| Formula | Symmetry | Functional | n (HSE06) | HSE06 birefringence |
|---|---|---|---|---|
| thallium bismuth indium sulfide (Tl₂BiInS₄) | R3̄m | HSE06, on the structure from r2SCAN, of the electrons alone, at long wavelengths | 3.172 | 0.128 |
| lead lanthanum titanium oxide (Pb₄La₄Ti₇O₂₄) | P1 | HSE06, on the structure from r2SCANh, of the electrons alone, at long wavelengths | 2.376 | 0.098 |
| calcium metaborate(II) | - | HSE06, on the structure from r2SCAN, of the electrons alone, at long wavelengths | 1.638 | 0.084 |
| manganese titanium oxide (MnTi₂O₅) | Cmcm | HSE06, on the structure from r2SCAN+U, of the electrons alone, at long wavelengths | 2.193 | 0.114 |
| chalcopyrite ZnSiSb₂ | - | HSE06, on the structure from r2SCANh, of the electrons alone, at long wavelengths | 3.590 | 0.030 |
| Cu₃TaSe₄ (copper tantalum selenide) | P4̄3m | HSE06, on the structure from B3LYP, of the electrons alone, at long wavelengths | 2.305 | 0.000 |
| Cs₃LuHf₂Ge₃TeO₁₆ | Cm | HSE06, on the structure from r2SCANh, of the electrons alone, at long wavelengths | 1.570 | 0.013 |
| Cs₂AuPO₄ | C2/m | HSE06, on the structure from r2SCAN, of the electrons alone, at long wavelengths | 1.579 | 0.092 |
| Cs₃PO₄ (cesium phosphate) | Pnma | HSE06, on the structure from r2SCAN, of the electrons alone, at long wavelengths | 1.617 | 0.009 |
| CdTiO3 | Pmc21 | HSE06, on the structure from r2SCANh, of the electrons alone, at long wavelengths | 2.348 | 0.030 |
| LiAlTe2 | I-42d | HSE06, on the structure from r2SCAN+rVV10, of the electrons alone, at long wavelengths | 2.356 | 0.050 |
| GdFe3O6 | Pnma | HSE06, on the structure from r2SCAN, of the electrons alone, at long wavelengths | 2.302 | 0.067 |